B3LYP-D4/C-PCM gives the third transition state in the aqueous cleavage of the Si-N bond of Si(NH2)2F-NHSiH3 (a cluster model of silicon nitride) by F⁻ (6 further explicit waters, etchant at 1 mol/L, associative path; at this point: H transfer) a distance between the central Si and the leaving N of 1.771 Å and an imaginary frequency magnitude of 174 cm⁻¹.
B3LYP-D4/C-PCM predicts that the second intermediate in the aqueous cleavage of the Si-N bond of SiF3-N(SiH3)2 (a cluster model of silicon nitride) by H3PO4 with H3O⁺ (3 further explicit waters, etchant at 1 mol/L, its parts already together, associative path; at this point: adduct) has a distance between the central Si and the leaving N of 1.952 Å, an interatomic distance between Si and O in the new bond of 1.656 Å and an angle subtended at the central atom by the added group and the leaving group of 88 degrees.
B3LYP-D4/C-PCM predicts that the third transition state in the aqueous cleavage of the Si-N bond of SiCl(OH)2-NHSiH3 (a cluster model of nitride with leftover Cl) by water (helped by H3PO4) (3 further explicit waters, etchant at 1 mol/L, associative path; at this point: Si-N breaks) has a distance between the central Si and the leaving N of 2.766 Å and an imaginary frequency magnitude of 96 cm⁻¹.
B3LYP-D4/C-PCM gives the second TS on the Si-N cleavage pathway for the reaction between OH⁻ and the silicon nitride model cluster Si(NH2)F2-N(SiH3)2 (solvent: water) (3 further explicit waters, etchant at 1 mol/L, associative path; at this point: 2 H transfers) a distance between the central Si and the leaving N of 1.743 Å and an imaginary frequency magnitude of 897 cm⁻¹.
B3LYP-D4/C-PCM predicts that the first transition structure in the reaction where the NH2O⁻ anion cleaves the Si–N bond of Si(OH)3–NH2 (a molecular model of silicon nitride) in water (3 further explicit waters, etchant at 1 mol/L, associative path; at this point: Si-O forms) has a distance between the central Si and the leaving N of 1.730 Å, an imaginary frequency magnitude of 128 cm⁻¹, a forming Si–O bond distance of 2.381 Å and an angle between the incoming and leaving groups at the reaction center of 80 degrees.
B3LYP-D4/C-PCM predicts that the first transition state in the aqueous cleavage of the Si-N bond of Si(NHSiH3)3-NH2 (a cluster model of silicon nitride) by H3PO4 with H3O⁺ (3 further explicit waters, etchant at 1 mol/L, its parts already together, associative path; at this point: Si-O forms) has a distance between the central Si and the leaving N of 1.904 Å, an imaginary frequency magnitude of 71 cm⁻¹, a forming Si–O bond distance of 2.380 Å and an angle between the incoming and leaving groups at the reaction center of 173 degrees.
ωB97X-D3(BJ) gives the gas-phase protolysis Si(CH3)3(N(CH3)2) + N2H4 → Si(CH3)3(NHNH2) + HN(CH3)2 a length of the new silicon–nitrogen bond in the first reaction product of 1.74 Å, a Mayer's bond order for the new silicon-nitrogen bond in the first-listed product of 1.11, a first product's Hirshfeld charge on silicon of 0.41 e, a length of the newly formed H–N bond in the second product of 1.01 Å and a Mayer bond index for the H-N bond formed in the second product of 0.98.
B3LYP-D4/C-PCM gives the third transition state in the aqueous cleavage of the Si-N bond of Si(NH2)3-N(CH3)SiH3 (a cluster model of SiCN) by water (helped by H3PO4) (3 further explicit waters, etchant at 1 mol/L, associative path; at this point: 2 H transfers) a distance between the central Si and the leaving N of 1.728 Å and an imaginary frequency magnitude of 974 cm⁻¹.
B3LYP-D4/C-PCM predicts that the third intermediate in the aqueous cleavage of the Si-N bond of Si(NHSiH3)2F-NHSiH3 (a cluster model of silicon nitride) by NH3 (3 further explicit waters, etchant at 1 mol/L, associative path; at this point: adduct) has a distance between the central Si and the leaving N of 2.025 Å, an interatomic distance between Si and O in the new bond of 1.785 Å and an angle subtended at the central atom by the added group and the leaving group of 88 degrees.
B3LYP-D4/C-PCM gives the fifth transition state in the aqueous cleavage of the Si-N bond of Si(NH2)2(OH)-NHSiH3 (a cluster model of silicon nitride) by acetic acid (3 further explicit waters, etchant at 1 mol/L, associative path; at this point: H transfer) a distance between the central Si and the leaving N of 1.901 Å and an imaginary frequency magnitude of 854 cm⁻¹.
B3LYP-D4/C-PCM predicts that the third transition state in the aqueous cleavage of the Si-N bond of Si(NH2)3-N(SiH3)2 (a cluster model of silicon nitride) by HF with H3O⁺ (3 further explicit waters, etchant at 1 mol/L, its parts already together, associative path; at this point: H transfer) has a distance between the central Si and the leaving N of 1.742 Å and an imaginary frequency magnitude of 289 cm⁻¹.
B3LYP-D4/C-PCM predicts that the first transition state in the aqueous cleavage of the Si-N bond of SiF3-NHSiH3 (a cluster model of silicon nitride) by HF with H3O⁺ (3 further explicit waters, etchant at 1 mol/L, its parts already together, associative path; at this point: Si-F forms and H transfer) (remark: the vibrations don't confirm a saddle) has a distance between the central Si and the leaving N of 1.670 Å, an imaginary frequency magnitude of 18 cm⁻¹, a forming Si–F bond distance of 2.756 Å and an angle between the incoming and leaving groups at the reaction center of 78 degrees.